Calculated properties

Compound; Case; Theory; Distance between the Mo-Si neighbours that the load stretches most (at 0% strain) [Å]; Distance from the center of the largest void to the nearest nucleus at 0% strain [Å]
(103)[010] symmetric tilt grain boundary in C11b MoSi2; uniaxial tension normal to the boundary at 0 K, in-plane lattice fixed, 36-site bicrystal, narrowest width 3.2 Å, boundary spacing 12 Å, 450 eV plane-wave cutoff, strain relative to the clean bicrystal's length; DFT (r2SCAN); 2.59; 1.7